## ZrTaC2 (space group #123)
PBEsol results
heat of formation: -0.81 eV per atom

## BaSbBr (space group #43)
PET-MAD-S 1.6 (machine-learned potential) results
heat of formation: -1.22 eV per atom

## Li4AgCuBi2 (space group R3m)
PET-OMat-S (machine-learned potential) results
heat of formation: -0.31 eV per atom

## Eu3MnTa2O9 (space group P-3m1)
PBE+U results
heat of formation: -3.24 eV per atom

## TiSiC2 (space group #156)
AM05 results
remark: doubtful: it includes the strain energy of another functional's geometry
heat of formation: -0.09 eV per atom

## MoCo (space group Pm-3m)
r2SCAN results
heat of formation: 0.18 eV per atom

## ordered AgCl0.5Br0.5 (space group #129)
PBE results
heat of formation: -0.42 eV per atom

## Ga7AlSb3As5 (space group Cm)
MACE-MPA-0 (machine-learned potential) results
heat of formation: -0.27 eV per atom

## Sr2MnFeO6 (space group #123)
PBE results
remark: doubtful: it includes the strain energy of another functional's geometry
heat of formation: -2.32 eV per atom

## Rb2AuMnCl6 (space group P-3m1)
r2SCAN results
remark: doubtful: it includes the strain energy of another functional's geometry
heat of formation: -1.46 eV per atom

## ScMg2 (space group #141)
PBE results
heat of formation: 0.00 eV per atom

## ScAlGaN3 (space group C2/c)
PBE results
heat of formation: -0.95 eV per atom

## SBN50 (space group #10)
MACE-MPA-0+D3(BJ) (machine-learned potential) results
heat of formation: -2.93 eV per atom

## TaVP (space group #62)
PBE results
heat of formation: -0.83 eV per atom

## TaZrTe4 (space group P2/m)
PBE results
remark: doubtful: it includes the strain energy of another functional's geometry
heat of formation: -0.61 eV per atom

## Ag2Ga2TeSe3 (space group #42)
PBE results
heat of formation: -0.37 eV per atom

## MgMnGe2N4 (space group Cm)
LDA results
remark: not the ground state; doubtful: it includes the strain energy of another functional's geometry
heat of formation: -0.26 eV per atom

## Zr3Al3C5 (space group P63/mmc)
rSCAN results
remark: doubtful: it includes the strain energy of another functional's geometry
heat of formation: -0.76 eV per atom

## Ge2N2O (space group #36)
MACE-MPA-0+D3(BJ) (machine-learned potential) results
heat of formation: -0.69 eV per atom

## Sn2TiTaO6 (space group #25)
rev-vdW-DF2 results
heat of formation: -2.36 eV per atom

## AuIn3 (space group #71)
LDA results
remark: doubtful: it includes the strain energy of another functional's geometry
heat of formation: -0.04 eV per atom

## InSbSTe2 (space group #6)
PBEsol results
heat of formation: -0.23 eV per atom

## CaNiH3 (space group Pm-3m)
r2SCAN results
heat of formation: -0.52 eV per atom

## Ge2Si (space group I4/mmm)
PBEsol results
remark: doubtful: it includes the strain energy of another functional's geometry
heat of formation: 0.35 eV per atom